First-principles data

Ta2Re2S7Se (P3m1)
functional: DFT (r2SCAN)
density of electronic states g(E) within roughly 0.4 eV on either side of the Fermi level: 0.529 states/eV per atom
spin polarization near E_F: 11.72 %
largest on-site spin moment: 0.643 μB

TaIr2In (Fm-3m)
functional: DFT (LDA)
atomic volume: 16.0 Å^3/atom

CuPdAu7 (P312)
functional: rSCAN
remark: doubtful: it includes the strain energy of another functional's geometry
formation energy per atom: -0.04 eV/atom

RbAuS2 (P4/mbm)
functional: DFT (PBEsol)
average electron effective mass: 0.63 m_e